Computed values

crystal; theory; ideal work of separation [J/m2]; shortest film–substrate distance [Å]; potential step due to the interface dipole [eV]
PbBrF(001) [P4/nmm]/SrTiO₃(100) [Pm3̄m]; r2SCAN+rVV10; 0.318; 2.89; -0.101